Computed values

1. GeSSe, 2D sheet, keeping the SnSSe lattice: r²SCAN (remark: doubtful) ionization potential 7.0 eV
2. BiTeI, 2D sheet, -1% in-plane biaxial strain: GGA-PBEsol (remark: doubtful) ionization potential 5.8 eV